Simulation summary

the first transition state in the aqueous cleavage of the Ga-N bond of Ga(NH2)2(NH3)-NHGa(NH2)2(NH3) (a cluster model of GaN) by H2O2 (keeping its O-O bond), 3 further explicit waters, etchant at 1 mol/L, a path on which the metal first binds the new group; at this point: Ga-O forms by ωB97M-V/SMD//B3LYP-D4 -> Ga-N Wiberg bond order (bond to the leaving group) 0.54, intrinsic atomic orbital charge on the central Ga 1.19 e, intrinsic atomic orbital charge on the leaving N -0.91 e, Ga-O Wiberg bond order (forming bond) 0.15